Rb2SO2F4 (space group I4/mmm) by SevenNet-0 (machine-learned potential) (remark: without LO-TO splitting) -> highest-frequency Γ mode without LO–TO splitting 1175 cm⁻¹
RuS2 (space group P42/mnm) by HSE06 -> N(E) within ~0.2 eV of EF 0.265 states/eV per atom
CaSnAs2O8 (space group C2/m) by PBEsol (remark: without LO-TO splitting) -> highest-frequency Γ mode without LO–TO splitting 918 cm⁻¹
ZrVSe3Te (space group P3m1) by rVV10 -> net magnetic moment μ 0.2 Bohr magnetons per atom
BaMg2As2O8 (space group R-3) by N12 -> mh* (harmonic average over directions) 2.071 mₑ
KInS (space group P2_1/m), biaxially strained by +3% in the (001) plane, cell otherwise fixed by OFR2 -> strain energy 4.600 meV per atom, mean in-plane stress (negative in compression) 1.003 GPa
Pt2Pd2Mg (space group Immm), fixed Pt2Pd2Zn cell by r²SCAN+D3(BJ) -> N(E) within ~0.2 eV of EF 0.846 states/eV per atom
HfZrSe3Te (space group P3m1) by rVV10 -> formation energy per atom -1.2 eV atom⁻¹
HgScOSe (space group C2/m) by PBEsol -> mh* (harmonic average over directions) 0.554 mₑ, Voigt–Reuss–Hill shear modulus 25.94 GPa, VRH Young's modulus 66.25 GPa, ν (Hill average) 0.277, longitudinal wave speed cL in a polycrystal 3.317 km s⁻¹
CaB2HfO6 (space group R-3c), -2.4% biaxial strain in the (0001) plane by WC -> calculated min. direct gap 5.077 eV
KCaBN2 (space group I-4m2) by PBEsol -> cell volume per atom 20 Å3/atom
Ga2Al4N3As3 (space group P3m1) by PET-MAD-S 1.6 (machine-learned potential) -> cell volume per atom 16 Å3/atom
Na2MoOBr5 (space group I4mm) by HSE06 (remark: not the ground state; doubtful: two programs disagree under PBEsol) -> unit-cell edge length c 11.48 Å
phosphonium bromide (space group P4/nmm), [100]–[001] shear strain: +4.5% by r²SCAN+D3(BJ) -> strain energy 1.218 meV per atom, shearing stress 0.683 GPa
VCo3Al2 (space group P4/mmm), fixed VCo3Ga2 cell by PBEsol -> N(E) within ~0.2 eV of EF 0.667 states/eV per atom
ordered Bi2Se0.5Te2.5 (space group R-3m), -0.8% [1-100] uniaxial strain by r²SCAN+rVV10 -> cell volume per atom 34 Å3/atom